We ran rev-vdW-DF2 on orthorhombic SnGeSe2 [Pmc21] ((001) biaxial strain, ε = -0.75%) and found that its a-axis length is 4.000 angstrom, its b-axis length is 4.414 angstrom, its c-axis lattice parameter is 11.33 angstrom, its calculated density is 5.798 g/cc, its mean nearest-neighbour distance is 2.634 angstrom and its shortest Se–X distance (X in the first shell) is 2.553 angstrom.